Computed values

r2SCAN meta-GGA predicts that Ag substituting for Pt (site 2 of 4) in TiPtSi2 in Pm (1 in 8) (remark: doubtful: it includes the strain energy of another functional's geometry) has a substitutional energy of 2.0 eV.
PET-OMAD-S (machine-learned potential) gives Mg substituting for Al (site 2 of 5) in GaAl5Sb6 in Pm (1 in 10) a substitutional energy of 0.3 eV.
DFT-LDA predicts that C substituting for N (site 2 of 4) in Sc5AlN6 in P2/m (1 in 12) (remark: doubtful: it includes the strain energy of another functional's geometry) has a substitutional energy of 4.6 eV.
optB88-vdW gives Cl(Te) (site 3 of 4) in W₃MoSe₄Te₄ in Pm (1 out of 8) a substitutional energy of -1.0 eV.
PET-MAD-S 1.6 (machine-learned potential) gives Ta substituting for Mo in W2MoSi6 in C222 (1 in 4) a substitutional energy of 0.1 eV.
r2SCAN+rVV10 gives Al substituting for Pt in Cs2PtI6 in Fm-3m (1 in 4) (remark: doubtful: it includes the strain energy of another functional's geometry) a substitutional energy of -1.5 eV.
GGA-PBEsol predicts that O(N) (site 1 of 4) in AlB₅N₆ in R3 (1 out of 24) has a substitutional energy of 1.3 eV.
r2SCAN meta-GGA predicts that Bi(Sn) in yuanjiangite (AuSn) (1 out of 16) has a substitutional energy of 0.3 eV.
optB88-vdW gives Ni substituting for Co in CsCo2As2 in I4/mmm (1 in 10) (remark: doubtful: it includes the strain energy of another functional's geometry) a substitutional energy of 0.2 eV.
GGA-PBEsol predicts that Mg(Co) (6-fold site) in cobalt(II,III) sulfide in I4₁/amd (1 out of 12) (remark: doubtful: the cells may differ in a second way, such as a distortion that only some of them made, so their differences needn't come from the stated change) has a substitutional energy of 0.1 eV.
r2SCAN+D3(BJ) gives Sb(Ge) (site 1 of 7) in ordered Sn₀.₂₅Ge₁.₇₅C in Cm (1 out of 21) (remark: doubtful: it includes the strain energy of another functional's geometry) a substitutional energy of 1.0 eV.
GGA-PBE gives Zn(Al) (site 3 of 4) in GaAl₂N₃ in P3m1 (1 out of 16) (remark: doubtful: it includes the strain energy of another functional's geometry) a substitutional energy of 4.4 eV.
MACE-MPA-0 (machine-learned potential) gives Ag(Ti) in TiSi₂O₆ in C2 (1 out of 4) a substitutional energy of 11.9 eV.
GGA-PBEsol gives C(N) (next to 3 Mo and 3 W) in ordered W₀.₂₅Mo₀.₇₅N in P-6m2 (1 out of 16) a substitutional energy of 0.5 eV.
SevenNet-l3i5 (machine-learned potential) gives Bi(Si) in ordered Sn₁.₅Si₁.₅N₄ in P-6 (1 out of 6) a substitutional energy of 5.3 eV.
RPBE+D3 predicts that Bi(Se) in ordered SnS₁.₅Se₀.₅ in P2/m (1 out of 4) (remark: doubtful: it includes the strain energy of another functional's geometry) has a substitutional energy of 1.4 eV.
PET-OMAD-S (machine-learned potential) gives Zn on the B site (site 4 of 4) in rhombohedral AlB4N4P in R3m, rhombohedral (on 1 of 16 sublattice sites) a substitutional energy of 3.3 eV.
RPBE predicts that Te(Br) in ordered Cs₀.₂₅K₀.₇₅Br in Im-3m (1 out of 16) (remark: doubtful: it includes the strain energy of another functional's geometry) has a substitutional energy of 2.7 eV.
PET-OMat-S (machine-learned potential) gives C(Ge) (site 3 of 6) in ordered Si₀.₅Ge₀.₅ in P3m1 (1 out of 18) a substitutional energy of 1.3 eV.
LAK predicts that Mg(Si) (next to 1 Ge and 3 Si) in ordered Ge₀.₂₅Si₀.₇₅ in P3m1 (1 out of 27) (remark: doubtful: it includes the strain energy of another functional's geometry) has a substitutional energy of 2.3 eV.
SevenNet-l3i5 (machine-learned potential) gives Si substituting for Al in YInScAlO6 in R3 (1 in 4) a substitutional energy of 1.9 eV.
GGA-PBEsol predicts that Ge substituting for Ga in InGaZnO4 in R3m (1 in 4) has a substitutional energy of 1.5 eV.
SevenNet-0 (machine-learned potential) gives Ag substituting for Fe in TiFe in Pm-3m (1 in 16) a substitutional energy of 1.5 eV.
GGA-PBE predicts that As(Ge) in ordered Ta₃Sn₀.₅Ge₀.₅ in Pm-3 (1 out of 4) (remark: doubtful: it includes the strain energy of another functional's geometry) has a substitutional energy of 0.0 eV.
PET-OMat-S (machine-learned potential) predicts that Bi substituting for Si (site 4 of 4) in TiSiC2 in P3m1 (1 in 12) has a substitutional energy of 3.1 eV.
PET-OMat-S (machine-learned potential) predicts that As(Sn) in SnSi₅ in P3m1 (1 out of 4) has a substitutional energy of -0.3 eV.
rev-vdW-DF2 predicts that Sb(Ti) in TiPtSe₄ in P-3m1 (1 out of 4) (remark: doubtful: it includes the strain energy of another functional's geometry) has a substitutional energy of 2.9 eV.
rev-vdW-DF2 gives Ge(C) (next to 3 Ti and 3 Zr) in TiZrCN in R3m (1 out of 8) (remark: doubtful: it includes the strain energy of another functional's geometry) a substitutional energy of 3.5 eV.
r2SCAN meta-GGA predicts that Cl substituting for S (site 4 of 5) in Ba4Se3S5 in P1 (1 in 15) (remark: doubtful) has a substitutional energy of -1.0 eV.
GGA-PBE gives Pd(Ni) in nickel (1 out of 27) a substitutional energy of 0.3 eV.
SCAN gives Sn(Sb) (next to 4 Al) in GaAl₃PSb₂As in Pm (1 out of 8) (remark: doubtful: it includes the strain energy of another functional's geometry) a substitutional energy of 1.2 eV.
rev-vdW-DF2 gives Cl(Se) (next to 2 Sn and 1 Ta) in TaSnS₂Se₂ in Pm (1 out of 8) a substitutional energy of -1.3 eV.